Calculations on CdGe2Hg3Te8 [C2, No. 5] with AM05 (remark: doubtful: it includes the strain energy of another functional's geometry) yield a Hg2GeTe4–Cd2GeTe4 mixing energy (I-42m endmembers as reference) of -0.060 meV atom⁻¹.